Computed values

1. reaction CHCHCHCHCHCC* + O* → CCHCHCHCHCC* + OH* on the Mo(110) surface: r2SCAN+rVV10//rev-vdW-DF2 (remark: not checked against measurements) reaction energy for separately adsorbed reactants and products 0.75 eV
2. pristine NiAl(110), surface Al atom (bonded to 6 Ni and 2 Al, and to N of the adsorbate; 0.2 Å above the adsorbate-free surface's top heavy atom) beside intact adsorbed N2H4, coverage 1.08 per nm²: RPBE ΔSCF on r2SCAN+rVV10 geometries (remark: its lab check passed, but had no case like this; its calibration, in a metal, may not carry over) Fermi-referenced Al 2p3/2 XPS binding energy calibrated to a single measured peak 72.72 eV
3. GaP, Mg interstitial, charge +2, no free-carrier scattering, 1e20 defects/cm³: HSE06 (partly with r2SCAN force constants) + T-matrix and Boltzmann transport (remark: the same calculation in r2SCAN missed its lab check on dopants that give free carriers; the defect's scattering is probably a little low) mean phonon-defect scattering rate at 0.5 THz (force-constant perturbation only) 0.0022 ns⁻¹, mean phonon-defect scattering rate at 1 THz (force-constant perturbation only) 0.049 ns⁻¹, mean phonon-defect scattering rate at 1.5 THz (force-constant perturbation only) 0.41 ns⁻¹, mean phonon-defect scattering rate at 2 THz (force-constant perturbation only) 2.5 ns⁻¹, mean phonon-defect scattering rate at 3 THz (force-constant perturbation only) 57 ns⁻¹
4. substitution of NH3 for H2O in aqueous [Mn(NH3)4(H2O)2]²⁺ to form [Mn(NH3)5(H2O)]²⁺: LC-ωPBE-D3(BJ)/SMD//B3LYP-D4 with no outer waters (remark: the same calculation in ωB97M-V/SMD missed its lab check; the method's mean absolute error on like measurements is 8.8 log units) log K for binding at 25 °C 3.0
5. amorphous Al2O3 with 7.2 OH per nm², reaction O-H* + MoOF4 → O-MoOF3* + HF at a full inhibitor layer of acetic acid (bound by AcOH + OH* → C2H3O2* + H2O; 5.4 per nm²), less one molecule per cell,, 1.11 nm² cell, gas at 10 Pa: transition-state theory on HSE06-D3(BJ)//r2SCAN+rVV10 (remark: not checked against measurements; one patch of a glass that a learned potential made; the reference layer relaxed to a lower form; the slab has a lower form; with estimated vibrations) log10(r_net / s⁻¹) per site at 250 °C, competing reactions neglected -7.5, log10(r_net / s⁻¹) per site at 400 °C, competing reactions neglected -6.1, log10(r_net / s⁻¹) per site at 550 °C, competing reactions neglected -5.1
6. amorphous TiO2 with 4.1 OH per nm², reaction O-H* + HfCl4 → O-HfCl3* + HCl, 1.46 nm² cell: HSE06-D3(BJ)//r2SCAN+rVV10 (remark: r2SCAN+rVV10 missed its lab check on barriers; one patch of a glass that a learned potential made) activation energy from the adsorbed state 0.67 eV, energy of the transition state with respect to the separated reactants -1.67 eV
7. fluorinated wurtzite ZnO(10-10), with 11.9 F per nm², ligand transfer F* + SiCl4 → Cl* + SiFCl3, which hands Cl to a top Zn atom (originally bonded to 4 F and 1 O), 1.34 nm² cell: rev-vdW-DF2//r2SCAN+rVV10 (remark: not checked against measurements; the surface is metastable, as it has a lower form) adsorption energy before reaction (negative if bound) -0.38 eV, ΔE (separated reactants → separated products) -1.00 eV, reaction energy before product desorption, relative to the separated reactants -1.30 eV, E_des(product) 0.30 eV
8. indium gallium oxide (amorphous, 3 In per 1 Ga), O atom (bonded to 2 In and 1 Ga; 3.19 Å from the defect) at an O vacancy holding one H (charge +1; as H on metal; the missing O was bonded to 3 In and 1 Ga; nearest metals In at 2.1 Å, In at 2.4 Å, In at 2.5 Å, Ga at 3.2 Å and Ga at 3.4 Å): r2SCAN (remark: not checked against measurements; a learned potential made the glass; includes a lasting rearrangement of the glass; without the cell's charged background, about 0.2 eV higher per unit of positive charge; with the core hole its sign may differ) O 1s binding energy shift without final-state effects, relative to the O average in the defect-free film -0.18 eV, initial-state contribution to the O 1s binding energy shift, referenced to the same atom with no defect present -0.23 eV
9. model of the native oxide film on cobalt, wurtzite CoO(0001) with bridging OH at a surface density of 5.7 nm⁻², reaction MoO2Cl2 → MoO2Cl* + Cl*, 1.40 nm² cell: r2SCAN+rVV10 (remark: other bonds change too) Mo-O distance of the bond formed in the reaction, in the product geometry 1.76 Å, Cl-Co distance of the bond formed in the reaction, in the product geometry 2.26 Å
10. cubic InAs (F-43m, #216), interstitial Na atom at an intrinsic stacking fault (ISF) on (111), charge +1, relative to its lowest site in the bulk on the polar fault's lower-energy side: HSE06 on r2SCAN geometries (VASP) (remark: not checked against measurements; uncertain by about 0.005 eV from the potential step across the fault) relative defect energy ΔE at a site with 3 arsenic and 3 indium neighbours, 1.7 Å from the fault mid-plane on the cation-face side -0.250 eV
11. thermal ALD of Ir on Ir(111) using sequential pulses of Ir(C2H4)2(acac), CH3CH2I and H2, doses: 10 Pa for 2 s then 100 Pa for 10 s then 100 Pa for 10 s, with 5 s purges, acac: acetylacetonate: a mean-field microkinetic model on RPBE//rev-vdW-DF2 (worse than guessing on published processes) (remark: this model missed its lab check; the model has no sink for the precursor's carbon, so any that stays limits growth; no growth of Ir, with solid C favoured; that may be false, as this functional puts deposition too far uphill) net GPC (Ir, 200 °C) 0.00 atoms/nm², net GPC (Ir, 300 °C) 0.00 atoms/nm², net GPC (Ir, 400 °C) 0.00 atoms/nm²
12. rearrangement of adsorbed Ta(NH2)Cl2 to adsorbed Ta(HCl)(NH)Cl on the N-terminated (10-11) surface of ε-TaN: rev-vdW-DF2 r(N···H) of the scissile bond in the transition structure 2.39 Å, length of the forming Cl-H bond in the transition state 1.31 Å, magnitude of the TS imaginary frequency with the slab atoms held fixed 94 cm-1, Bader charge on the adsorbate in the transition state (net) -0.21 e, E_ZPE(TS) − E_ZPE(IS) -0.18 eV